Sr4O2TeSe (Amm2) | r²SCAN | E$_{form}$: -2.5 eV atom⁻¹
CoAg$_{2}$Sn$_{4}$ (C2/m) | optPBE-vdW | E$_{form}$: 0.0 eV atom⁻¹
ilmenite-type zinc tin trioxide (R$\bar{3}$) | HSE | E$_{form}$: -1.6 eV atom⁻¹
SnSb$_{6}$Te$_{10}$ (R$\bar{3}$m) | r²SCAN+D3(BJ) | E$_{form}$: -0.1 eV atom⁻¹
InAl3PBi3 (Pmm2) | LAK (remark: doubtful: it includes the strain energy of another functional's geometry) | E$_{form}$: -0.1 eV atom⁻¹
CaCoRuSiGe (P4mm) | r²SCAN | E$_{form}$: -0.6 eV atom⁻¹
URh2Si2 (#69) | LDA (remark: doubtful: it includes the strain energy of another functional's geometry) | E$_{form}$: -0.8 eV atom⁻¹
MgZn5Se4Te2 (P31m) | GGA-PBEsol | E$_{form}$: -0.7 eV atom⁻¹
Ba2MnN3 (P-1) | BEEF-vdW (remark: doubtful: it includes the strain energy of another functional's geometry) | E$_{form}$: -0.7 eV atom⁻¹
Pt5Ni4Ag (P4/mmm) | r²SCAN+rVV10 (remark: doubtful: it includes the strain energy of another functional's geometry) | E$_{form}$: -0.1 eV atom⁻¹
Hf$_{3}$SiO (Cmcm) | r²SCAN | E$_{form}$: -1.5 eV atom⁻¹
NbSnPtTe6 (R3) | BEEF-vdW | E$_{form}$: -0.2 eV atom⁻¹
iodotrifluoromethane (Cmc2$_{1}$) | SevenNet-l3i5+D3(BJ) (machine-learned potential) | E$_{form}$: -1.3 eV atom⁻¹
InAl5SbAs5 (Pmm2) | GGA-PBEsol | E$_{form}$: -0.3 eV atom⁻¹
Fe$_{4}$Pt$_{3}$Mn (C2/m) | GGA-PBEsol | E$_{form}$: -0.1 eV atom⁻¹
Rh5Cu2 (Immm) | BEEF-vdW (remark: doubtful: it includes the strain energy of another functional's geometry) | E$_{form}$: 0.1 eV atom⁻¹